formula & system & method & remark & Al 2p3/2 core-electron binding energy (CEBE) from the adsorbate-free substrate's vacuum level on a scale anchored to one measured line [eV] \\
\hline
bare alpha-Al$_{2}$O$_{3}$ (0001) & surface Al atom (bonded to 3 O, and to I of the adsorbate; 0.5 Å above the adsorbate-free surface's top heavy atom) beside reacted TiI4 (split into I3Ti (on Al and O) and I (on Al)), adsorbed at an areal density of 0.73/nm² & r²SCAN ΔSCF on r²SCAN+rVV10 geometries & its lab check passed, but had no case like this; its calibration, in a metal, may not carry over; other products may be lower & 77.76 \\